- rhombohedral Ge<sub>2</sub>O<sub>3</sub> (space group #148): GGA-PBEsol (remark: doubtful: it includes the strain energy of another functional's geometry) formation energy per atom -1.53 eV atom⁻¹
- AgNi3PdSn (space group R3m): GGA-PBEsol formation energy per atom -0.01 eV atom⁻¹
- tetragonal Al<sub>2</sub>CaTe<sub>4</sub> (space group #97): PET-MAD-S 1.6 (machine-learned potential) formation energy per atom -0.92 eV atom⁻¹
- orthorhombic Na<sub>2</sub>K<sub>3</sub>I<sub>5</sub> (space group #71): r²SCAN+D3(BJ)-ATM formation energy per atom -1.79 eV atom⁻¹
- hexagonal Ag<sub>2</sub>Ba (space group #191): HSE (remark: doubtful: it includes the strain energy of another functional's geometry) formation energy per atom -0.27 eV atom⁻¹
- orthorhombic NiHf<sub>2</sub>C (space group #63): BLYP (remark: doubtful: it includes the strain energy of another functional's geometry) formation energy per atom -0.79 eV atom⁻¹
- triclinic BaSiTe<sub>3</sub> (space group #2): LDA (remark: doubtful: it includes the strain energy of another functional's geometry) formation energy per atom -0.67 eV atom⁻¹
- rhombohedral Cu<sub>3</sub>Fr<sub>3</sub>Sb<sub>2</sub> (space group #166): GGA-PBEsol formation energy per atom -0.11 eV atom⁻¹
- cubic lead diselenide (space group #205): HSE (remark: doubtful: it includes the strain energy of another functional's geometry) formation energy per atom -0.36 eV atom⁻¹
- monoclinic AsS<sub>2</sub> (space group #4): r²SCAN (remark: doubtful: it includes the strain energy of another functional's geometry) formation energy per atom -0.13 eV atom⁻¹
- tetragonal CrTi<sub>5</sub>Si<sub>2</sub> (space group #115): MACE-MPA-0 (machine-learned potential) formation energy per atom -0.47 eV atom⁻¹
- orthorhombic Zn<sub>3</sub>ZrSc (space group #63): HSE (remark: doubtful: it includes the strain energy of another functional's geometry) formation energy per atom -0.30 eV atom⁻¹
- orthorhombic PbSnRh<sub>6</sub> (space group #65): PET-MAD-S 1.6 (machine-learned potential) formation energy per atom -0.13 eV atom⁻¹
- tetragonal V<sub>2</sub>Ti<sub>2</sub>ZrN<sub>5</sub> (space group #139): SG4 (remark: doubtful: it includes the strain energy of another functional's geometry) formation energy per atom -1.50 eV atom⁻¹
- orthorhombic InSc<sub>2</sub>N<sub>3</sub> (space group #63): PET-OMAD-S+D3(BJ) (machine-learned potential) formation energy per atom -1.42 eV atom⁻¹
- triclinic Cu<sub>4</sub>Ge<sub>2</sub>S<sub>2</sub>Te<sub>3</sub>Se (space group #1): r²SCAN formation energy per atom -0.21 eV atom⁻¹
- monoclinic zirconium orthogermanate (space group #14): SevenNet-l3i5 (machine-learned potential) formation energy per atom -2.38 eV atom⁻¹
- AuAg4 (space group R-3m): PET-OMAD-S (machine-learned potential) formation energy per atom -0.02 eV atom⁻¹
- YTaSe4 (space group C2/c): MACE-MPA-0 (machine-learned potential) formation energy per atom -1.07 eV atom⁻¹
- Al4PAsBiSb (space group Pm): r²SCAN formation energy per atom -0.32 eV atom⁻¹
- monoclinic MoW<sub>8</sub>Nb<sub>2</sub> (space group #12): HSE (remark: doubtful: it includes the strain energy of another functional's geometry) formation energy per atom -0.05 eV atom⁻¹
- orthorhombic AuPtNb (space group #63): GGA-PBEsol formation energy per atom -0.47 eV atom⁻¹
- cubic AuRhMg<sub>2</sub> (space group #225): GGA-PBEsol formation energy per atom -0.51 eV atom⁻¹
- tetragonal BiSr<sub>4</sub>Te<sub>2</sub>Br (space group #139): HSE formation energy per atom -1.76 eV atom⁻¹